{"formula": "TaMn", "case": "(110)-oriented film, ~13 Å thick, outermost Mn replaced by Co", "xc": "HSE12", "work function [eV]": 4.68}
{"formula": "CaSc2Zn9", "sg": "C2/m", "case": "(100) surface, 4.3-Å-thick slab", "xc": "r²SCAN+D3(BJ)", "work function [eV]": 3.91}
{"formula": "half-Heusler TiNiSb", "case": "(110) surface, 6.2-Å-thick slab", "xc": "r2SCAN", "work function [eV]": 4.33}
{"formula": "Ni2AgCuIn8", "sg": "P422", "case": "(110) surface, 9.3-Å-thick slab", "xc": "PBEsol", "work function [eV]": 4.47}